Computed values

Au5In (R32), Sn substituting for In, 1 in 4
functional: r2SCAN
remark: doubtful
density of states within about 0.4 eV of the Fermi energy: 0.324 states/eV per atom

CoNi₇ (P-6m2, hexagonal), Al substituting for Ni (AlNi) (site 1 of 3), 1 out of 21
functional: r2SCAN
density of states within about 0.4 eV of the Fermi energy: 1.202 states/eV per atom
spin polarisation in the vicinity of the Fermi level: -75.38 %
total spin moment per cell: 19.34 μ_B
maximum site-projected spin moment: 2.072 μ_B

YLuHf₄C₃N₃ (P2/m, monoclinic)
functional: HSE06
density of states within about 0.4 eV of the Fermi energy: 0.119 states/eV per atom

ZrTa₅Mo₆ (Immm, orthorhombic)
functional: HSE06
density of states within about 0.4 eV of the Fermi energy: 0.787 states/eV per atom

MgSnIn₄S₈ (R3m, rhombohedral), Si substituting for In (SiIn) (4-fold site), 1 out of 8
functional: r2SCAN+D3(BJ)-ATM+SOC
density of states within about 0.4 eV of the Fermi energy: 0.164 states/eV per atom

Hf₂TiSi₂ (P4/mbm, tetragonal), neutral Ti-on-Hf antisite (TiHf), cell size N_atoms = 30
functional: PBEsol
density of states within about 0.4 eV of the Fermi energy: 0.792 states/eV per atom

Y₂Pd₉Te (P4/mmm, tetragonal), Sc substituting for Y (ScY), 1 out of 4
functional: HISS
density of states within about 0.4 eV of the Fermi energy: 0.269 states/eV per atom

Mg₄Bi₃ (I-43d, cubic)
functional: r2SCAN+SOC
density of states within about 0.4 eV of the Fermi energy: 0.393 states/eV per atom

HfTiTe₄ (P-3m1, trigonal), As substituting for Te (AsTe) (site 2 of 4), 1 out of 24
functional: rev-vdW-DF2
density of states within about 0.4 eV of the Fermi energy: 0.393 states/eV per atom

Pd4GeSe8 (R-3m), neutral Pd vacancy (site 2 of 2), 26-atom cell
functional: PBEsol
density of states within about 0.4 eV of the Fermi energy: 0.470 states/eV per atom

NiZrP₂ (P4/nmm, tetragonal), Sb substituting for P (SbP) (8-fold site), 1 out of 16
functional: LDA
density of states within about 0.4 eV of the Fermi energy: 0.500 states/eV per atom

NbS₂ (P-6m2, hexagonal), As substituting for S (AsS) (site 3 of 4), 1 out of 24
functional: optB88-vdW
density of states within about 0.4 eV of the Fermi energy: 0.724 states/eV per atom

Y₃Rh₂AgIn₃ (P-62m, hexagonal), Pb substituting for In (PbIn), 11.1% Pb-doped
functional: r2SCAN
density of states within about 0.4 eV of the Fermi energy: 0.570 states/eV per atom

HfSe₃ (P2₁/m, monoclinic)
functional: rVV10
remark: doubtful: the average over energy may be far from the value at the Fermi level itself, and can even change the other way
density of states within about 0.4 eV of the Fermi energy: 0.141 states/eV per atom

Ta2Si (I4/mcm), Fe substituting for Si, 1 in 8
functional: r2SCAN
density of states within about 0.4 eV of the Fermi energy: 0.541 states/eV per atom

W₂Co₂Cu₃Ni (Fmmm, orthorhombic)
functional: r2SCAN
density of states within about 0.4 eV of the Fermi energy: 1.125 states/eV per atom
modulus of rigidity (Hill average): 40.46 GPa
Young's modulus (Voigt–Reuss–Hill average): 114.9 GPa
νH: 0.420
vL (polycrystal): 4.823 km/s
polycrystalline shear wave velocity: 1.794 km/s

Sr2Pt3Sn (R-3m), Ba substituting for Sr, 1 in 8
functional: r2SCAN
density of states within about 0.4 eV of the Fermi energy: 0.429 states/eV per atom

Y₅SnS₄ (I4/m, tetragonal)
functional: optB88-vdW
density of states within about 0.4 eV of the Fermi energy: 0.400 states/eV per atom

Ti3Ir2In3 (P-62m), Mo substituting for Ti, 1 in 9
functional: HSE06
density of states within about 0.4 eV of the Fermi energy: 0.265 states/eV per atom

Hf₂TaS₃Se₃ (P3m1, trigonal), neutral Se vacancy defect (VSe) (site 3 of 3), cell size N_atoms = 36
functional: v2-sregTM
density of states within about 0.4 eV of the Fermi energy: 0.387 states/eV per atom

Ca₂Ag₅Zn₅ (Pmmm, orthorhombic), neutral Ca vacancy defect (VCa) (next to 10 Ag and 8 Zn), cell size N_atoms = 24
functional: PBEsol
density of states within about 0.4 eV of the Fermi energy: 0.413 states/eV per atom

Ga₂AlN₂P (P6₃mc, hexagonal), Sb substituting for P (SbP), 1 out of 6
functional: HSE06
density of states within about 0.4 eV of the Fermi energy: 0.043 states/eV per atom

CaSc2Cu9 (C2/m), neutral Sc vacancy, 36-atom cell
functional: PBEsol
remark: doubtful: the k-mesh, or the interpolation on it, may be too coarse
density of states within about 0.4 eV of the Fermi energy: 0.581 states/eV per atom

SrCu (Pnma, orthorhombic), neutral Sr vacancy defect (VSr) (site 2 of 2), cell size N_atoms = 32
functional: HSE06
density of states within about 0.4 eV of the Fermi energy: 0.477 states/eV per atom

Ca₂IrRh₃ (R-3m, rhombohedral), neutral Rh vacancy defect (VRh), cell size N_atoms = 24
functional: PBEsol
remark: doubtful: the average over energy may be far from the value at the Fermi level itself, and can even change the other way
density of states within about 0.4 eV of the Fermi energy: 0.973 states/eV per atom

BaPd₆Ge₄ (P-6m2, hexagonal)
functional: r2SCAN
density of states within about 0.4 eV of the Fermi energy: 0.413 states/eV per atom

W₅AlN₆ (P3m1, trigonal), neutral Al vacancy defect (VAl), cell size N_atoms = 48
functional: HISS
density of states within about 0.4 eV of the Fermi energy: 0.414 states/eV per atom

CoAlSi (P2₁/m, monoclinic), neutral Si-on-Co antisite (SiCo), cell size N_atoms = 36
functional: LDA
density of states within about 0.4 eV of the Fermi energy: 0.424 states/eV per atom

V₅Al₃ (C2/m, monoclinic), Nb substituting for vanadium (Nb_V) (next to 4 Al and 8 V), 1 out of 20
functional: r2SCAN+SOC
density of states within about 0.4 eV of the Fermi energy: 0.795 states/eV per atom

Nb₉Mo₇ (Pm-3m, cubic), vanadium substituting for Nb (next to 7 Mo and 1 Nb), 1 out of 18
functional: PBEsol
density of states within about 0.4 eV of the Fermi energy: 0.755 states/eV per atom

Fe₃Pt₂Ni₂ (P-1, triclinic)
functional: HSE03
remark: doubtful: the cells may be in different spin or electronic states, so their differences needn't come from the stated change
density of states within about 0.4 eV of the Fermi energy: 0.416 states/eV per atom
spin polarisation in the vicinity of the Fermi level: -47.95 %
maximum site-projected spin moment: 3.357 μ_B

Mg6IrBi2 (P31m)
functional: vdW-DF-C09
density of states within about 0.4 eV of the Fermi energy: 0.372 states/eV per atom